Computed values

Formula; Space group; Case; Method; Remark; Result
Pd adatom at a close-packed Cu(100) step; -; -; transition-state theory on RPBE with r²SCAN+rVV10's prefactor; the same calculation in r2SCAN+rVV10 missed its lab check on barriers; "adatom jump rate per path on the terrace at 25 °C 41 s⁻¹; adatom jump rate per path on the terrace at 100 °C 6300 s⁻¹; adatom jump rate per path on the terrace at 250 °C 1.9e+06 s⁻¹; adatom jump rate per path on the terrace at 400 °C 4.7e+07 s⁻¹"
amorphous multicomponent oxide with In, Ga and Zn cations in a mole ratio of 2:1:1; -; "Zn atom (bonded to 4 O; 3.72 Å from the defect) at an O vacancy holding one H (charge -1; as H on metal; the missing O was bonded to 1 Ga and 2 Zn; nearest metals Zn at 1.6 Å, Ga at 1.6 Å, Zn at 2.6 Å, Zn at 2.7 Å and Zn at 3.4 Å)"; DFT-r2SCAN; "not checked against measurements; a learned potential made the glass; it may ionize in a larger cell; metals trap two of the electrons, and in HSE06 such forms are almost never as stable as charge +1; without the cell's charged background, about 0.2 eV higher per unit of positive charge; with the core hole its sign may differ"; "initial-state ΔBE(Zn 1s) vs. the Zn mean in the defect-free film 0.00 eV; ΔE_B(Zn 1s, initial state) with respect to the same site in the defect-free cell -0.16 eV"
amorphous gallium zinc oxide with an atomic Ga:Zn ratio of 2:1; -; "Zn atom (bonded to 6 O; 4.00 Å from the defect) at interstitial H (charge -1; as H on metal; nearest metals Ga at 1.6 Å, Zn at 1.9 Å, Ga at 3.0 Å, Ga at 3.3 Å and Ga at 3.6 Å)"; HSE06 on r²SCAN geometries; "such values missed their lab check; a learned potential made the glass; usually not the lowest form at this charge; includes a lasting rearrangement of the glass"; ⁶⁷Zn C_Q -24.1 MHz
W on Ga's site near the interface of amorphous Al2O3 on amorphous InGaZnO4; -; 0.6 Å into the amorphous InGaZnO4 from interface 2, at a site bonded to 5 O, Fermi level at the VBM of amorphous InGaZnO4, against bcc W and α-Ga; DFT-HSE06; "one site in one model; not converged with the cell's size; an unsure charge correction; a hybrid's energy for a metal is a doubtful reference; not checked against measurements"; formation energy (q = +3) -8.06 eV
reaction Ni(tmeda)Cl* + Al(C2H5)3Cl* → Ni(tmeda)(C2H5)Cl* + Al(C2H5)2Cl* on Al-terminated Ni2Al3(10-11); -; tmeda: tetramethylethylenediamine; harmonic transition-state theory on r²SCAN+rVV10//rev-vdW-DF2; "the same calculation in rev-vdW-DF2 missed its lab check on barriers; a bond is so stretched that an adsorbate may be little more than its pieces; a pose with a barely broken bond is lower; the path may rise further; only an estimate, as no saddle converged"; log₁₀(k_−1/s⁻¹), reverse step, per site with θ = 1 for each reacting adsorbate, T = 300 °C 9.2
4H-SiC; P6₃mc, no. 186; Mo in an interstitial position (Moᵢ), 4H polytype, charge +3, spin 3/2, about C3v symmetry, nucleus: Si with 4 C at 1.84 to 1.99 Å and 1 Mo at 2.55 Å, 2.55 Å from the atom with the most spin, mean of 3 alike; PBEsol on HSE06 geometries; "the ground state is unsure; the isotropic part lacks core polarization"; "isotropic hyperfine interaction with the ²⁹Si nucleus 1.17 MHz; axial spin-dipolar term b of the ²⁹Si A-tensor (A∥ = a_iso + 2b) 0.17 MHz"
ScAl₇N₈; Cm, no. 8; Ce at the Sc position (Ce(Sc)), an ordered alloy; DFT-HSE06; "a further charge may be stable; not checked against measurements"; q_min (lowest stable charge state) 0.00 e
bare Ru(0001); -; "band of the symmetric Ru-C stretch of CH2 bonded to C and three Ru (mixed with the skeletal bend at Ru bonded to C and 9 Ru; one mode per cell) at the reacting site after the step ZnEt2 → ZnEt* + Et*, 1.0 nm² cell"; rev-vdW-DF2; "not checked against measurements; the product may have lower forms"; infrared intensity per cell for polarization perpendicular to the surface 0.1 km/mol
thermal ALD of Pt on Pt(111) from PtF6, then SiH(CH3)3; -; doses: 10 Pa for 2 s then 100 Pa for 10 s, with 5 s purges; a mean-field microkinetic model on optB88-vdW//rev-vdW-DF2 (worse than guessing on published processes); "this model missed its lab check; saturation is unsure, as dense layers rebuild the surface; no growth of Pt, with solid C favoured; that may be false, as this functional puts deposition too far uphill"; "net GPC (Pt, 200 °C) 0.00 atoms/nm²; net GPC (Pt, 300 °C) 0.00 atoms/nm²; net GPC (Pt, 400 °C) 0.00 atoms/nm²"
OH-terminated α-cristobalite SiO₂(101) with 4.9 single Si-OH groups per nm²; -; "band of the antisymmetric W-F stretch of F bonded to W (mixed with the motion of the slab's own bonds; the higher in wavenumber of 2 such; 2 modes per cell) at the reacting site after the step O-SiMe3* + WF6 → O-WF5* + SiMe3F (earlier: SiMe3(NMe2) binds at O-H and loses NMe2 as HNMe2), 1.6 nm² cell"; r²SCAN+rVV10; the product may have lower forms; "average length of the stretching bonds 1.849 Å; Cartesian harmonic force constant k coupling the two atoms along their bond 26.2 eV/Å²"
hydroxylated anatase TiO2(001), with 4.7 terminal OH per nm²; -; "surface Ti atom (bonded to 5 O, and to O of the adsorbate; 1.6 Å below the adsorbate-free surface's top heavy atom) beside the adsorbed product of the step O-Ti(C5Me5)(OMe)2* + H2O → O-Ti(C5Me5)(OH)(OMe)* + MeOH (earlier: Ti(C5Me5)(OMe)3 binds at O-H and loses OMe as MeOH), coverage 0.78 per nm²"; HSE06 ΔSCF on r²SCAN+rVV10 geometries; "its lab check passed, but had no case like this; the real surface's full reconstruction is left out; the product may have lower forms; less sure, as electrons probably drifted into a level that the hole pulls down; less sure for a transition metal in a compound"; Ti 2p3/2 core-level shift with respect to the substrate line 0.06 eV
hydroxylated α-Al₂O₃(0001) surface with 15.3 bridging OH groups per nm²; -; "band of the bend of OH bonded to two Al (mixed with the Si-O stretch of O bonded to two Al and Si; the 2nd highest in wavenumber of 3 such; one mode per cell) at the reacting site before the step O-SiMe3* + AlMe3 → O-AlMe2* + SiMe4 (earlier: SiMe3(NMe2) binds at O-H and loses NMe2 as HNMe2), 1.4 nm² cell"; DFT-PBEsol; "not checked against measurements; rough, from few k-points"; IR intensity per cell summed over both in-plane directions 350 km/mol
HfZrO₄; Pc, no. 7; O-site vacancy next to La at the Zr position (V(O)–La(Zr)), polar orthorhombic phase, Hf and Zr in alternate (001) planes, charge -3, on the O site with 2 Zr at 2.04 to 2.16 Å and 1 Hf at 2.13 Å, atom: Zr with 6 O at 2.11 to 2.35 Å, 2.1 Å from the defect; PBEsol ΔSCF on r²SCAN geometries; such values missed their lab check, which had only other elements; Zr 3d binding energy shift with respect to the pristine bulk -2.31 eV
zinc blende SiGe; F4̄3m, no. 216; Cr at the Si position (Cr(Si)), an ordered alloy, charge -1, spin 3/2, about C3v symmetry, nucleus: Ge with 3 Si at 2.37 to 2.40 Å and 1 Cr at 2.46 Å, 2.46 Å from the atom with the most spin, mean of 3 alike; DFT-HSE06; may be spin-contaminated; "spin-up minus spin-down electron count in the atom's Voronoi cell -0.137 electrons; atomic s spin population ρ_s (PAW sphere) -0.027 electrons; net p-electron spin within the atom's projector augmented-wave sphere -0.098 electrons; d-orbital spin population in the atom's PAW sphere 0.012 electrons"
GaN; -; H in an interstitial position next to Mn at the Ga position (Hᵢ–Mn(Ga)), charge 0, spin 5/2, about C3v symmetry, nucleus: Ga with 4 N at 1.93 to 2.00 Å, 2.73 Å from the atom with the most spin, mean of 3 alike; PBEsol on HSE06 geometries; -; "C_Q(⁶⁹Ga) 11.2 MHz; spin-up minus spin-down electron count in the atom's Voronoi cell 0.011 electrons"
third transition state in the aqueous cleavage of the Si-Si bond of SiH(SiH3)2-SiH3 (a cluster model of silicon) by F⁻; -; "2 further explicit waters, etchant at 1 mol/L, associative path; at this point: Si-O forms and H transfer"; B3LYP-D4/C-PCM; -; "d(Si–Si) for the bond to the leaving group 4.302 Å; imaginary frequency (absolute value) 808 cm⁻¹; forming Si–O bond distance 2.178 Å; angle between the forming bond and the leaving-group bond 43 deg"
amorphous gallium zinc oxide with an atomic Ga:Zn ratio of 5:1; -; "O atom (bonded to 2 Ga and 1 Zn; 3.35 Å from the defect) at an O vacancy (charge +2; the missing O was bonded to 3 Ga; nearest metals Ga at 1.9 Å, Ga at 2.8 Å, Ga at 2.9 Å, Ga at 3.1 Å and Ga at 3.6 Å)"; DFT-r2SCAN; "not checked against measurements; a learned potential made the glass; includes a lasting rearrangement of the glass; without the cell's charged background, about 0.2 eV higher per unit of positive charge; with the core hole its sign may differ"; "initial-state ΔBE(O 1s) vs. the O mean in the defect-free film -0.29 eV; ΔE_B(O 1s, initial state) with respect to the same site in the defect-free cell -0.24 eV"
m-ZrO₂; -; N at the O position next to Ca at the Zr position (N(O)–Ca(Zr)), in its lowest form at each charge; DD-r²SCAN; not checked against measurements; "lowest principal value of the elastic dipole tensor for q = +3, E_F = E_VBM (positive = expansive) 11.2 eV; elastic dipole tensor, middle principal component, q = +3, E_F at VBM, positive if the defect expands the lattice 23.5 eV; maximum principal elastic dipole, charge +3, E_F − E_VBM = 0 (positive for expansion) 25.3 eV"
initially clean TiN(100) with 8.4 O atoms added per nm²; -; recoil ejection of TiO from the surface, kick along the outward normal to the group TiO as a whole with ligands that it shared with its neighbours, which has 1 Ti-N, 3 Ti-O and 1 O-Ti bonds to the surface and whose Ti lies 0.25 Å below the highest atom, 0.71 nm² cell at 0 K; PBEsol on r²SCAN geometries; not checked against measurements; neutral TiO removal energy at frozen geometry 15.61 eV
amorphous Ga₂O₃ (a-Ga₂O₃); -; "O atom (bonded to 3 Ga; 3.96 Å from the defect) at an O vacancy holding one H (charge +1; as H on metal; the missing O was bonded to 3 Ga; nearest metals Ga at 1.9 Å, Ga at 1.9 Å, Ga at 2.2 Å, Ga at 3.2 Å and Ga at 3.4 Å)"; HSE06 on r²SCAN geometries; "such values missed their lab check; a learned potential made the glass"; oxygen-17 quadrupolar coupling C_Q 5.74 MHz
bixbyite In₂O₃; Ia3̄, no. 206; Al at the In position next to Al at the In position (Al(In)–Al(In)), charge +1, spin 1/2, on the In site with 6 O at a mean 2.18 Å and the In site with 6 O at a mean 2.19 Å, about C1 symmetry, nucleus: Al with 6 O at 1.88 to 2.13 Å, part of the defect, 1.88 Å from the atom with the most spin; DD-PBE0 on HSE06 geometries; -; "²⁷Al quadrupolar coupling constant -6.27 MHz; spin-up minus spin-down electron count in the atom's Voronoi cell -0.011 electrons"
otherwise uncovered (110) surface of InSb; -; "reaction PH3(g) + Cl* → PH2* + HCl(g) (exchange with a surface group; the molecule's H atom bonds to the surface group's Cl atom, and the rest of the molecule stays on the surface) at a surface In atom, a neighbouring Sb bears H, 1.80 nm² cell"; ωB97M-V//r²SCAN+rVV10; "not checked against measurements; the barrier may be largely the molecule's release from another site; the saddle may be that of another motion"; "activation energy with respect to the adsorbed reactant 1.36 eV; transition state energy with respect to the isolated reactants 0.49 eV; activation energy of the reverse reaction starting from the adsorbed products -0.07 eV; overall kinetic barrier for reaction and desorption (largest cumulative climb between any state and a later one) 1.90 eV"
Zr(CH3)2Cp adsorbed on Al-terminated D023-ZrAl3(110); -; -; rev-vdW-DF2; -; "nearest surface Al distance from adsorbate Zr 2.90 Å; nearest surface Al distance from adsorbate C 2.11 Å; longest Zr–C bond in the adsorbed species 2.65 Å; longest carbon-carbon bond length in the adsorbate 1.43 Å"
Si(100)-p(2×2) + 0.8 S/nm², adsorbed on the bare buckled-dimer surface; -; removal of one surface atom as SiS(g), 1.18 nm² cell; RPBE//r²SCAN+rVV10; "not checked against measurements; an upper bound"; E_rem, lowest value among the sites found, any ligands sourced from the surface 3.79 eV